Calculated properties

Task: estimate the RPBE//rev-vdW-DF2 result for cleavage of iodine from surface-bound SiI2OCH3, with SiIOCH3 and I both staying adsorbed, on NbSi2(10-12) terminated by silicon (remark: not checked against measurements; the surface itself rearranges).
Answer: energy of reaction with all species adsorbed separately -0.24 eV

Task: estimate the r²SCAN-D4//ωB97X-D3(BJ) result for dissociative electron attachment to gas-phase SbOBr2 yielding SbBr2⁻ + O (remark: not checked against measurements; a ground state's spin is unsure).
Answer: thermochemical threshold Eth(0 K) 1.12 eV

Q: What does ωB97M-V//ωB97X-D3(BJ) give for the reactant complex of the gas-phase reaction Si(CH3)3(OCH3) + C6H5OH → Si(CH3)3(OC6H5) + CH3OH (singlet; second reactant: a molecular model of a phenolic hydroxyl; surface modeled: an oxidised carbon mask, or a resist) (remark: not checked against measurements)?
A: The relative enthalpy at 298 K (vs. separated reactants) is -33.8 kJ mol⁻¹.

Task: estimate the DFT-r2SCAN result for barium incorporated on the silicon sublattice in sinoite (N2OSi2).
Answer: Bader charge of the Ba atom in charge state 0 1.50 e, Bader charge of the Ba atom in charge state -1 1.49 e and Bader charge of the Ba atom in charge state -2 1.49 e

Task: estimate the B2GP-PLYP-D3(BJ)//ωB97X-D3(BJ) result for the gas-phase ion-pair formation e⁻ + ZnMe(CH2Ph) → Zn(CH2Ph)⁺ + CH3⁻ + e⁻ (remark: not checked against measurements).
Answer: thermochemical threshold Eth(0 K) 9.66 eV

Task: estimate the r²SCAN + SOC + Boltzmann transport with a constant mean free path result for AgSiY [P-62m] (r2SCAN structure) (remark: not checked against measurements).
Answer: transverse ordinary magnetoresistance Δρ/ρ0 (three-axis mean, B × mean free path = 100 T·nm) 3.1 %, transverse ordinary magnetoresistance Δρ/ρ0 (three-axis mean, B × mean free path = 1000 T·nm) 110 %, longitudinal orbital magnetoresistance Δρ/ρ at Bℓ = 100 T nm, averaged over three axes 0.88 % and longitudinal orbital magnetoresistance Δρ/ρ at Bℓ = 1000 T nm, averaged over three axes 16 %

Task: estimate the r²SCAN+rVV10 result for wurtzite GaN containing 8.33 at.% yttrium relative to total cations ((0001) film at -1% biaxial strain, one quasi-random Ga44Y4N48 cell).
Answer: V/N_cation 23.25 Å3, ratio of lattice constants c/a 1.639, average internal cell parameter u, in units of c 0.3763 and average biaxial film stress σf (compressive negative) -4.0 GPa

Q: What does ωB97X-D3(BJ) give for gaseous BMeI2⁺ (doublet, rearranged, cation of: diiodo(methyl)borane)?
A: The ZPE is 1.116 eV, the lowest normal-mode frequency (harmonic) is 65 cm-1 and the highest harmonic vibrational frequency is 3169 cm-1.

Q: What does PBEsol ΔSCF on r²SCAN+rVV10 geometries give for a Cl atom (bonded to Hf, and to In of the surface; one of 2 alike) of intact adsorbed HfCl4 on clean InP(110) surface (coverage 0.68 per nm²) (remark: not checked against measurements)?
A: The ΔBE(Cl 2p3/2) vs. Cl bonded to Hf in HfCl4(g) is -2.32 eV.

Task: estimate the RPBE//rev-vdW-DF2 result for the Rh(111) surface reaction step RhCl(PF3)2(s) + Al(CH3)2(s) → Al(CH3)2Cl(s) + Rh(PF3)2(s), with (s) denoting an adsorbed surface species (remark: this method puts whole depositions too far uphill).
Answer: energy of reaction with all species adsorbed separately -0.05 eV

Task: estimate the DFT-r2SCAN result for C on O's site next to N on O's site in monoclinic HfO2 [P21/c] (charge +3, on the O site with 3 Hf at 2.04 to 2.14 Å) (remark: such values missed their lab check).
Answer: ΔEB(O 1s) w.r.t. perfect bulk (initial-state approx., 1 atom, 2.5 Å from defect center) 1.12 eV, ΔEB(O 1s) w.r.t. perfect bulk (initial-state approx., 1 atom, 2.6 Å from defect center) 0.70 eV, average change in oxygen 1s binding energy from its perfect-crystal value for 2 atoms 2.7 Å from the defect center (initial-state approximation) 0.61 eV, ΔEB(O 1s) w.r.t. perfect bulk (initial-state approx., 1 atom, 2.8 Å from defect center) 1.16 eV, initial-state O 1s ΔBE referenced to the defect-free host (1 atom, distance to defect center 3.2 Å, algebraic minimum over 2 nonequivalent sites at that distance) 0.43 eV and O 1s BE(defective) − BE(pristine), initial state only, single atom, higher-valued of 2 kinds of site at 3.2 Å from the defect centre 0.79 eV

Q: What does ωB97X-D3(BJ) give for gaseous Ru(NH2)⁺ (quintet, cation of: amidoruthenium)?
A: The ZPE is 0.644 eV.

Task: estimate the LAK result for MgGa2 [Pbam] (r2SCAN structure, axes c < a < b).
Answer: ⟨vF⟩ 8.51 ×10⁵ m/s

Q: What does HSE06 (partly with r²SCAN force constants) + T-matrix and Boltzmann transport give for gallium at a substitutional site in diamond-cubic Ge [Fd-3m] (charge -1, no free-carrier scattering, 1e20 defects/cm³, 300 K, relaxation-time approximation) (remark: the same calculation in r2SCAN missed its lab check on dopants that give free carriers)?
A: The frequency up to which the spectral thermal conductivity integrates to 50% of κ_lat is 1.5 THz and the cutoff phonon mean free path for 50% accumulation of κ_lat is 470 nm.

Task: estimate the DFT-r2SCAN result for a vacancy of Ga next to interstitial H in InGaZnO4 [P2/m] (Ga and Zn ordered in rows, charge -2, Cs symmetry, atom: the defect's H, with 1 O as neighbours).
Answer: on-site IFC along the stiffest principal axis (rest of the lattice fixed) 40.7 eV/Å², second-largest eigenvalue of the single-atom Hessian (all other atoms frozen) 3.17 eV/Å², self-force constant along the softest principal axis with the rest of the lattice frozen 2.21 eV/Å² and EZP(H) − EZP(D) in the harmonic approximation 88 meV

Q: What does ωB97M-V//ωB97X-D3(BJ) give for gaseous GaF3(NHMe2) (name: (dimethylamine)trifluorogallium)?
A: The Ga 4s contribution to the orbital occupied by the extra electron in the fragmented anion is 45 %, the Ga 4p contribution to the orbital occupied by the extra electron in the fragmented anion is 24 %, the F 2p contribution to the orbital occupied by the extra electron in the fragmented anion is 23 %, the proportion of the fragmented anion's extra-electron orbital not accounted for by shells occupied in the isolated atoms is 6 % and the RMS radius of the excess-electron orbital in the fragmented anion is 1.7 Å.